When AlSrSiN3 in P2_1, #4 is calculated with the study of doping limits (r2SCAN, against HSE06's band edges), the n-type doping limit below the conduction-band bottom is 1.53 eV and the p-type doping limit above the valence-band top is 0.81 eV. When N2S3O in Cc, #9 is calculated with the study of doping limits (r2SCAN+rVV10, against HSE06's band edges), the n-type doping limit below the conduction-band bottom is 0.64 eV and the p-type doping limit above the valence-band top is 1.06 eV. When MgBaO2 in Pnma, #62 is calculated with the study of doping limits (r2SCAN, against HSE06's band edges), the n-type doping limit below the conduction-band bottom is 0.07 eV and the p-type doping limit above the valence-band top is 0.40 eV. When orthorhombic perovskite TmLaO3 is calculated with the study of doping limits (r2SCAN, against HSE06's band edges), the n-type doping limit below the conduction-band bottom is 1.03 eV and the p-type doping limit above the valence-band top is 0.80 eV. When Ga3AlP4 in I-42m is calculated with the study of doping limits (r2SCAN, against HSE06's band edges), the n-type doping limit below the conduction-band bottom is -0.32 eV and the p-type doping limit above the valence-band top is -0.39 eV. When Ag2HgSiTe3Se in Cm is calculated with the study of doping limits (r2SCAN+rVV10, against HSE06's band edges), the n-type doping limit below the conduction-band bottom is 0.39 eV and the p-type doping limit above the valence-band top is 0.04 eV. When β-TaON in P21/c is calculated with the study of doping limits (r2SCAN+rVV10, against HSE06's band edges), the n-type doping limit below the conduction-band bottom is -0.35 eV and the p-type doping limit above the valence-band top is 1.99 eV. We ran the study of doping limits (r2SCAN+rVV10, against HSE06's band edges) on CdSb2Se4 in C2/m and found that its n-type doping limit below the conduction-band bottom is 0.38 eV and its p-type doping limit above the valence-band top is 0.23 eV. We ran the study of doping limits (r2SCAN+rVV10, against HSE06's band edges) on CuInGeTe4 in I-4 and found that its n-type doping limit below the conduction-band bottom is 0.44 eV, its p-type doping limit above the valence-band top is 0.23 eV and its lower doping limit is 0.23 eV. When ordered Cd0.5Zn0.5Ga2S4 in P-4, #81 is calculated with the study of doping limits (r2SCAN+rVV10, against HSE06's band edges), the n-type doping limit below the conduction-band bottom is 0.64 eV and the p-type doping limit above the valence-band top is 1.27 eV. When Al2InN3 in Cmc2_1, #36 is calculated with the study of doping limits (r2SCAN, against HSE06's band edges), the n-type doping limit below the conduction-band bottom is -0.60 eV, the p-type doping limit above the valence-band top is 0.35 eV and the higher doping limit is 0.35 eV. When stannite-type ZnCu2SiTe4 is calculated with the study of doping limits (r2SCAN+rVV10, against HSE06's band edges), the n-type doping limit below the conduction-band bottom is 0.692 eV and the p-type doping limit above the valence-band top is -0.12 eV. When SnPb3Te4 in P4/mmm, #123 is calculated with the study of doping limits (r2SCAN+rVV10, against HSE06's band edges), the n-type doping limit below the conduction-band bottom is 0.31 eV and the p-type doping limit above the valence-band top is -0.56 eV. We ran the study of doping limits (r2SCAN, against HSE06's band edges) on Al2GeSe in I-42d and found that its n-type doping limit below the conduction-band bottom is 0.29 eV, its p-type doping limit above the valence-band top is 0.37 eV and its lower doping limit is 0.29 eV. When CuTaO3 in C2/m is calculated with the study of doping limits (r2SCAN, against HSE06's band edges), the n-type doping limit below the conduction-band bottom is 1.499 eV and the p-type doping limit above the valence-band top is 0.78 eV. We ran the study of doping limits (r2SCAN, against HSE06's band edges) on Mg3SbN in Pm-3m and found that its n-type doping limit below the conduction-band bottom is -0.42 eV, its p-type doping limit above the valence-band top is -0.32 eV and its higher doping limit is -0.32 eV. When CdHg2Se3 in Cc, #9 is calculated with the study of doping limits (r2SCAN+rVV10, against HSE06's band edges), the n-type doping limit below the conduction-band bottom is -0.86 eV and the p-type doping limit above the valence-band top is -0.05 eV. We ran the study of doping limits (r2SCAN, against HSE06's band edges) on Si2BP in I-42d, #122 and found that its n-type doping limit below the conduction-band bottom is -0.87 eV and its p-type doping limit above the valence-band top is 0.12 eV. When SnSr2Se4 in Ama2, #40 is calculated with the study of doping limits (r2SCAN+rVV10, against HSE06's band edges), the n-type doping limit below the conduction-band bottom is 0.96 eV, the p-type doping limit above the valence-band top is 0.69 eV and the higher doping limit is 0.96 eV. When K3Tl(TeO3)2 in P-3 is calculated with the study of doping limits (r2SCAN, against HSE06's band edges), the n-type doping limit below the conduction-band bottom is 1.95 eV. We ran the study of doping limits (r2SCAN, against HSE06's band edges) on neodymium sesquioxide in Ia-3, #206 and found that its n-type doping limit below the conduction-band bottom is 0.10 eV and its p-type doping limit above the valence-band top is 0.74 eV. We ran the study of doping limits (r2SCAN, against HSE06's band edges) on cubic potassium metatantalate and found that its n-type doping limit below the conduction-band bottom is -1.08 eV and its p-type doping limit above the valence-band top is 0.93 eV. We ran the study of doping limits (r2SCAN, against HSE06's band edges) on MgGa2Te4 in I-4 and found that its n-type doping limit below the conduction-band bottom is 0.68 eV and its p-type doping limit above the valence-band top is 0.67 eV. We ran the study of doping limits (r2SCAN, against HSE06's band edges) on Bi2DyO4Br in P4/mmm, #123 and found that its n-type doping limit below the conduction-band bottom is -0.67 eV and its p-type doping limit above the valence-band top is 0.73 eV.